DFT results

| formula | space group | theory | remark | mixing energy relative to MnSeF and FeSeF in the P3m1 structure [meV per atom] |
|---|---|---|---|---|
| MnFe₃Se₄F₄ | P3m1, #156 | SevenNet-l3i5 (machine-learned potential) | doubtful: it includes the strain energy of another functional's geometry | 2.358 |